Calculated properties

## Cl–H bond cleavage in adsorbed HCl on Ru(0001), leaving Cl* and H*
harmonic transition-state theory on rev-vdW-DF2 results
remark: this method missed its lab check on barriers; no saddle was found on the path
log10 of the forward rate constant in s⁻¹ (200 °C): 12.0
log10 of the forward rate constant in s⁻¹ (300 °C): 12.3
log10 of the forward rate constant in s⁻¹ (400 °C): 12.5
log10 of the backward rate constant in s⁻¹ (300 °C, per site at unit coverages): -3.8
log10 of the reaction probability per collision from the gas (300 °C): 0.0

## reaction NiCp2* → Ni(cyclo[CCHCHCHCH])(Cp)* + H* on Ni/Si-terminated NiSi(111) precovered with 2.6 Si per nm², 1.54 nm² cell
harmonic transition-state theory on RPBE//rev-vdW-DF2 results
remark: may be too fast, as any rise to the separated fragments isn't counted
log10 of the forward rate constant in s⁻¹ (200 °C): 3.1
log10 of the forward rate constant in s⁻¹ (300 °C): 5.0
log10 of the forward rate constant in s⁻¹ (400 °C): 6.4
log10 of the reaction probability per collision from the gas (300 °C): -10.5